Computed values

| Formula | Case | Method | Remark | Result |
|---|---|---|---|---|
| Ge–Si bond oxidation in GeH₂(SiH₃)-SiH₃ (SiGe cluster model) by aqueous H₂O₂ | 2 extra explicit H2O, [etchant] = 1 M, multistep oxidation pathway | ωB97M-V/SMD//B3LYP-D4 | this method missed its lab check; ωB97M-V's barriers for Ge and SiGe are far above those from measured etch rates | Gibbs free energy barrier at 25 °C (largest rise from the reactants or any preceding minimum) 140.0 kJ/mol; log10 of the per-bond transition state theory rate in s⁻¹ at 25 °C in 1 M etchant -11.7; log10 of the dilute-limit bimolecular TST rate constant per bond in M⁻¹ s⁻¹ at 25 °C -11.7 |
| the aqueous cleavage of the Si-O bond of Si(NH2)3-OSiH3 (a cluster model of silicon oxynitride) by H3PO4 with H3O⁺ | 3 further explicit waters, etchant at 1 mol/L, its parts already together, associative path | PBE0-D3(BJ)/SMD//B3LYP-D4 | this method missed its lab check; probably overstates the barrier, as another protonated group would leave first | Gibbs free energy barrier at 25 °C (largest rise from the reactants or any preceding minimum) 71.5 kJ/mol; log₁₀(k_TST/s⁻¹) per bond (25 °C, [preassociated etchant] = 1 M) 0.3 |
| H₃PO₄-induced indium–nitrogen bond cleavage in [In(OH)₃–NH₂]⁻(aq) (a molecular model of InN under basic conditions) | 3 extra explicit H2O, [etchant] = 1 M, incoming ligand coordinates to the metal first | LC-ωPBE-D3(BJ)/SMD//B3LYP-D4 | this method missed its lab check; the metal has fewer neighbors than in many solids, so may react far more easily than its film; the metal may hold too few waters; ωB97M-V's barriers on metals are below measured ones | effective activation Gibbs energy at 25 °C (maximum rise above the lowest preceding minimum, reactants and off-path minima included) 51.5 kJ/mol |
| OH⁻-induced splitting of AlCl₂(H₂O)-NHAl(OH)₂(H₂O) (AlN model cluster) at its Al–N bond under aqueous conditions | 1 M etchant, +3 explicit H2O, hydrolytic cleavage | ωB97M-V/SMD//B3LYP-D4 | this method missed its lab check; the metal has fewer neighbors than in many solids, so may react far more easily than its film; the metal may hold too few waters; ωB97M-V's barriers on metals are below measured ones; forms with a further bridge, which can be much lower, were left out | Gibbs free energy barrier at 25 °C (largest rise from the reactants or any preceding minimum) 38.7 kJ/mol; log10 of the per-bond transition state theory rate in s⁻¹ at 25 °C in 1 M etchant 6.0 |
| the aqueous oxidation of the Si-Si bond of Si(SiH3)(OH)2-SiH3 (a cluster model of silicon) by ClO⁻ | 3 further explicit waters, etchant at 1 mol/L, one-step oxidation | DLPNO-CCSD(T)/CBS//B3LYP-D4 plus ωB97M-V/SMD solvation | this method missed its lab check; only the oxidant's O transfer was searched, and its Cl transfer may be much faster | Gibbs free energy barrier at 25 °C (largest rise from the reactants or any preceding minimum) 44.5 kJ/mol; log10 of the per-bond transition state theory rate in s⁻¹ at 25 °C in 1 M etchant 5.0 |
| aqueous oxidation of the Si-Si bond of SiH(NH2)2-SiH3 (a cluster model of silicon-rich nitride) by H2O2 | 3 extra explicit H2O, [etchant] = 1 M, multistep oxidation pathway | LC-ωPBE-D3(BJ)/SMD//B3LYP-D4 | this method missed its lab check; rough, as its top isn't a saddle | Gibbs free energy barrier at 25 °C (largest rise from the reactants or any preceding minimum) 57.1 kJ/mol; log10 of the per-bond transition state theory rate in s⁻¹ at 25 °C in 1 M etchant 2.8 |
| aqueous cleavage of the Si-N bond of Si(SiH3)(NH2)2-NHSiH3 (a cluster model of silicon-rich nitride) by water (helped by H3PO4) | with 3 extra explicit water molecules and 1 M etchant, via an associative route | PBE0-D3(BJ)/SMD//B3LYP-D4 | this method missed its lab check; probably overstates the barrier, as another protonated group would leave first; another of the molecules may react from a side branch more easily; ωB97M-V's Si-N barriers are far below those from measured etch rates | Gibbs free energy barrier at 25 °C (largest rise from the reactants or any preceding minimum) 35.6 kJ/mol; log10 of the per-bond transition state theory rate in s⁻¹ at 25 °C in 1 M etchant 6.6 |
| the aqueous oxidation of the Si-H bond of SiH(GeH3)2-H (a cluster model of SiGe) by H2O2 with F⁻ | 3 further explicit waters, etchant at 1 mol/L, its parts already together, multistep oxidation | PBE0-D3(BJ)/SMD//B3LYP-D4 | this method missed its lab check | Gibbs free energy barrier at 25 °C (largest rise from the reactants or any preceding minimum) 113.2 kJ/mol; log₁₀(k_TST/s⁻¹) per bond (25 °C, [preassociated etchant] = 1 M) -7.0 |
| the aqueous cleavage of the Si-Ge bond of Si(OH)2-Ge on an edge of a ten-atom cage cut from silicon and capped with H, as on a (100) face, with Si elsewhere (a cluster model of SiGe) by HF | 3 further explicit waters, etchant at 1 mol/L, an alternative to the lowest path found, associative path | ωB97M-V/SMD//B3LYP-D4 | this method missed its lab check; ωB97M-V's barriers for Ge and SiGe are far above those from measured etch rates | Gibbs free energy barrier at 25 °C (largest rise from the reactants or any preceding minimum) 60.8 kJ/mol |
| HO₂⁻ cleavage of the Si-O bond in Si(CH₃)(OH)₂-OSi(OH)₃, a cluster model of low-k organosilicate glass, in aqueous solution with the O-O bond of HO₂⁻ retained | with 3 extra explicit water molecules and 1 M etchant, via an associative route | ωB97M-V/SMD//B3LYP-D4 | this method missed its lab check | Gibbs free energy barrier at 25 °C (largest rise from the reactants or any preceding minimum) 69.9 kJ/mol; log10 of the per-bond transition state theory rate in s⁻¹ at 25 °C in 1 M etchant 0.5; log10 of the dilute-limit bimolecular TST rate constant per bond in M⁻¹ s⁻¹ at 25 °C 4.0 |
| the aqueous cleavage of the Si-Si bond of Si(OH)F-Si on an edge of a ten-atom cage cut from silicon and capped with H, as on a (100) face (a cluster model of silicon) by NH2O⁻ | 3 further explicit waters, etchant at 1 mol/L, associative path | PBE0-D3(BJ)/SMD//B3LYP-D4 | this method missed its lab check | Gibbs free energy barrier at 25 °C (largest rise from the reactants or any preceding minimum) 27.9 kJ/mol; log10 of the per-bond transition state theory rate in s⁻¹ at 25 °C in 1 M etchant 7.9 |
| the aqueous cleavage of the Si-N bond of SiF3-NHSi(CH3)3 (a cluster model of SiCN) by HF with H3O⁺ | 3 further explicit waters, etchant at 1 mol/L, its parts already together, an alternative to the lowest path found, associative path | ωB97M-V/C-PCM//B3LYP-D4 | this method missed its lab check; rough, as a constrained structure stands in for a saddle; ωB97M-V's Si-N barriers are far below those from measured etch rates | Gibbs free energy barrier at 25 °C (largest rise from the reactants or any preceding minimum) 100.2 kJ/mol |
| aqueous cleavage of the Si-Sb bond of SiH2(OH)-SbH2 (a cluster model of antimony-doped silicon) by water (helped by NH3) | with 3 extra explicit water molecules and 1 M etchant, via an associative route | ωB97M-V/C-PCM//B3LYP-D4 | this method missed its lab check | Gibbs free energy barrier at 25 °C (largest rise from the reactants or any preceding minimum) 49.6 kJ/mol; log10 of the per-bond transition state theory rate in s⁻¹ at 25 °C in 1 M etchant 4.1 |
| SiH(OH)₂–GeH₃ + H2O (aqueous Si–Ge cleavage assisted by H₃PO₄, SiGe cluster model) | extra explicit waters: 3, etchant: 1 M, mechanism: associative, path: alternative to the lowest found | r2SCAN-D4/SMD//B3LYP-D4 | this method missed its lab check; ωB97M-V's barriers for Ge and SiGe are far above those from measured etch rates | Gibbs free energy barrier at 25 °C (largest rise from the reactants or any preceding minimum) 78.6 kJ/mol |
| Si-Br cleavage in Si(SiH₃)₃-Br by F⁻ (halogen-etched Si cluster model, aqueous) | no extra explicit H2O, [etchant] = 1 M, direct route, no adduct | ωB97M-V/C-PCM//B3LYP-D4 | this method missed its lab check; rough, as its top isn't a saddle; with so few waters the barrier may be far off | Gibbs free energy barrier at 25 °C (largest rise from the reactants or any preceding minimum) 20.0 kJ/mol; log10 of the per-bond transition state theory rate in s⁻¹ at 25 °C in 1 M etchant 9.3 |
| OH⁻-induced splitting of In(OH)₂(H₂O)-AsH₂ (InAs model cluster) at its In–As bond under aqueous conditions | 2 additional explicit solvent waters, etchant standard state 1 mol/L, alternative (non-minimum) pathway, hydrolytic | r2SCAN-D4/SMD//B3LYP-D4 | this method missed its lab check; a structure keeps a stray imaginary mode; the vibrations don't confirm a saddle; the metal has fewer neighbors than in many solids, so may react far more easily than its film; the metal may hold too few waters; ωB97M-V's barriers on metals are below measured ones | Gibbs free energy barrier at 25 °C (largest rise from the reactants or any preceding minimum) 131.0 kJ/mol |
| the aqueous cleavage of the Si-O bond of Si(OH)3-OSO2OH (a cluster model of SiO2 in sulfuric acid) by water (helped by NH3) | 3 further explicit waters, etchant at 1 mol/L, an alternative to the lowest path found, associative path | ωB97M-V/SMD//B3LYP-D4 | this method missed its lab check | Gibbs free energy barrier at 25 °C (largest rise from the reactants or any preceding minimum) 38.9 kJ/mol |
| Si(CH₃)(OH)₂–OSiH₃ + HF (aqueous Si–O cleavage, low-k organosilicate cluster model) | with 6 extra explicit water molecules and 1 M etchant, via an associative route | PBE0-D3(BJ)/SMD//B3LYP-D4 | this method missed its lab check | Gibbs free energy barrier at 25 °C (largest rise from the reactants or any preceding minimum) 62.3 kJ/mol; log10 of the per-bond transition state theory rate in s⁻¹ at 25 °C in 1 M etchant 1.9 |
| SiF₃-SiH₃ + OH⁻ + N(CH₃)₄⁺ (aqueous Si–Si cleavage, Si cluster model) | associative mechanism, 3 additional explicit waters, preformed etchant complex at 1 mol/L | PBE0-D3(BJ)/SMD//B3LYP-D4 | this method missed its lab check | Gibbs free energy barrier at 25 °C (largest rise from the reactants or any preceding minimum) 75.5 kJ/mol; log₁₀(k_TST/s⁻¹) per bond (25 °C, [preassociated etchant] = 1 M) -0.4 |
| the aqueous oxidation of the Ge-Ge bond of Ge(OGeH3)2(GeH3)-GeH3 (a cluster model of germanium under its native oxide) by HO2⁻ | 3 further explicit waters, etchant at 1 mol/L, multistep oxidation | ωB97M-V/SMD//B3LYP-D4 | this method missed its lab check; ωB97M-V's barriers for Ge and SiGe are far above those from measured etch rates | Gibbs free energy barrier at 25 °C (largest rise from the reactants or any preceding minimum) 74.4 kJ/mol; log10 of the per-bond transition state theory rate in s⁻¹ at 25 °C in 1 M etchant -0.2; log10 of the dilute-limit bimolecular TST rate constant per bond in M⁻¹ s⁻¹ at 25 °C -0.2 |
| the aqueous cleavage of the Si-O bond of SiF3-OHf(OH)3 (a cluster model of a silicate of Hf) by water (helped by H3PO4) | 3 further explicit waters, etchant at 1 mol/L, associative path | LC-ωPBE-D3(BJ)/SMD//B3LYP-D4 | this method missed its lab check; the metal has fewer neighbors than in many solids, so may react far more easily than its film; the metal may hold too few waters; forms with a further bridge, which can be much lower, were left out | effective activation Gibbs energy at 25 °C (maximum rise above the lowest preceding minimum, reactants and off-path minima included) 52.9 kJ/mol; log10 of the per-bond transition state theory rate in s⁻¹ at 25 °C in 1 M etchant 3.5 |
| Si(OSiH₃)(OH)F-OSiH₃ + NH₄⁺/F⁻ (aqueous Si–O cleavage, SiO₂ cluster model) | 3 more waters included explicitly, 1 mol dm⁻³ etchant with its components already associated, proceeds associatively, not by the lowest path found | ωB97M-V/SMD//B3LYP-D4 | this method missed its lab check | Gibbs free energy barrier at 25 °C (largest rise from the reactants or any preceding minimum) 68.1 kJ/mol |
| the aqueous cleavage of the Sn-O bond of Sn(OH)3-OIn(OH)2(H2O) (a cluster model of an oxide of In, Ga, Zn or Sn, such as IGZO or ITO) by H3PO4 | 3 further explicit waters, etchant at 1 mol/L, a second alternative to the lowest path found, a path on which the metal first binds the new group | LC-ωPBE-D3(BJ)/SMD//B3LYP-D4 | this method missed its lab check; rough, as a constrained structure stands in for a saddle; the metal has fewer neighbors than in many solids, so may react far more easily than its film; the metal may hold too few waters; ωB97M-V's barriers on metals are below measured ones; forms with a further bridge, which can be much lower, were left out | Gibbs free energy barrier at 25 °C (largest rise from the reactants or any preceding minimum) 61.8 kJ/mol |
| Si(CH₃)₂-O Si-O bond of the ring Si(CH₃)₂O(SiH₂O) (a low-k organosilicate cluster model) cleaved by H₃PO₄ in water | extra explicit waters: 3, etchant: 1 M, mechanism: associative, path: alternative to the lowest found | PBE0-D3(BJ)/SMD//B3LYP-D4 | this method missed its lab check | Gibbs free energy barrier at 25 °C (largest rise from the reactants or any preceding minimum) 53.4 kJ/mol |
| Si-N cleavage reaction in the SiN_x wet etch by aqueous HF (model cluster Si(OH)₃-NH₂) | with 2 extra explicit water molecules and 1 M etchant, via an associative route | DLPNO-CCSD(T)/CBS//B3LYP-D4 plus ωB97M-V/SMD solvation | this method missed its lab check; ωB97M-V's Si-N barriers are far below those from measured etch rates | Gibbs free energy barrier at 25 °C (largest rise from the reactants or any preceding minimum) 26.9 kJ/mol; log10 of the per-bond transition state theory rate in s⁻¹ at 25 °C in 1 M etchant 8.1 |
| the aqueous cleavage of the Si-N bond of Si(OH)3-NHSiH3 (a cluster model of silicon nitride) by HF | 1 further explicit water, etchant at 1 mol/L, associative path | ωB97M-V/SMD//B3LYP-D4 | this method missed its lab check; ωB97M-V's Si-N barriers are far below those from measured etch rates | Gibbs free energy barrier at 25 °C (largest rise from the reactants or any preceding minimum) 61.7 kJ/mol; log10 of the per-bond transition state theory rate in s⁻¹ at 25 °C in 1 M etchant 2.0; log10 of the dilute-limit bimolecular TST rate constant per bond in M⁻¹ s⁻¹ at 25 °C 2.0 |
| Si–N bond cleavage in SiH(OH)₂-NHSiH₃ (a silicon nitride cluster model) by OH⁻ with N(CH₃)₄⁺ in aqueous solution | associative mechanism, 3 additional explicit waters, preformed etchant complex at 1 mol/L | ωB97M-V/C-PCM//B3LYP-D4 | this method missed its lab check; ωB97M-V's Si-N barriers are far below those from measured etch rates | Gibbs free energy barrier at 25 °C (largest rise from the reactants or any preceding minimum) 63.8 kJ/mol; log₁₀(k_TST/s⁻¹) per bond (25 °C, [preassociated etchant] = 1 M) 1.6 |
| aqueous cleavage of the Si-N bond of Si(SiH3)(NH2)2-NHSiH3 (a cluster model of silicon-rich nitride) by HF with H3O⁺ | 3 more waters included explicitly, 1 mol dm⁻³ etchant with its components already associated, proceeds associatively, not by the lowest path found | PBE0-D3(BJ)/SMD//B3LYP-D4 | this method missed its lab check; rough, as a constrained structure stands in for a saddle; ωB97M-V's Si-N barriers are far below those from measured etch rates | Gibbs free energy barrier at 25 °C (largest rise from the reactants or any preceding minimum) 47.7 kJ/mol |
| GeH₃–SiH₃ + H2O (aqueous Ge–Si cleavage assisted by H₃PO₄, SiGe cluster model) | 1 M etchant, +3 explicit H2O, direct reaction, no adduct formed | r2SCAN-D4/SMD//B3LYP-D4 | this method missed its lab check; ωB97M-V's barriers for Ge and SiGe are far above those from measured etch rates | Gibbs free energy barrier at 25 °C (largest rise from the reactants or any preceding minimum) 179.5 kJ/mol; log10 of the per-bond transition state theory rate in s⁻¹ at 25 °C in 1 M etchant -18.7 |
| the aqueous cleavage of the Si-O bond of Si(OSiH3)(OH)2-OH (a cluster model of SiO2) by H3PO4 with H3O⁺ | 3 further explicit waters, etchant at 1 mol/L, its parts already together, a second alternative to the lowest path found, associative path | PBE0-D3(BJ)/SMD//B3LYP-D4 | this method missed its lab check | Gibbs free energy barrier at 25 °C (largest rise from the reactants or any preceding minimum) 67.7 kJ/mol |
| wet-chemical Ge-H bond oxidation by aqueous H₂SO₅ in a Ge(SiH₃)₃-H cluster representing SiGe | 1 mol dm⁻³ preassociated etchant, 3 further water molecules treated explicitly, oxidation in one elementary step | r2SCAN-D4/SMD//B3LYP-D4 | this method missed its lab check; B3LYP-D4 and ωB97M-V disagree, so the saddle may be misplaced; ωB97M-V's barriers for Ge and SiGe are far above those from measured etch rates | Gibbs free energy barrier at 25 °C (largest rise from the reactants or any preceding minimum) 63.0 kJ/mol; log₁₀(k_TST/s⁻¹) per bond (25 °C, [preassociated etchant] = 1 M) 1.8 |
| the aqueous cleavage of the Si-O bond of Si(C(CH3)3)(CH3)2-OSiH3 (a cluster model of a silylated oxide or low-k film) by F⁻ | 3 further explicit waters, etchant at 1 mol/L, an alternative to the lowest path found, direct path with no adduct | LC-ωPBE-D3(BJ)/SMD//B3LYP-D4 | this method missed its lab check | Gibbs free energy barrier at 25 °C (largest rise from the reactants or any preceding minimum) 123.6 kJ/mol |